Calculated properties

Calculations on LiMoP2O8 (P2_1/c, #14) with CHGNet 0.3.0 (machine-learned potential) yield a V/N of 12.7 Å3/atom.

Calculations on Al3Sb (I4/mmm, #139) with PET-OMat-S (machine-learned potential) yield a V/N of 20.0 Å3/atom.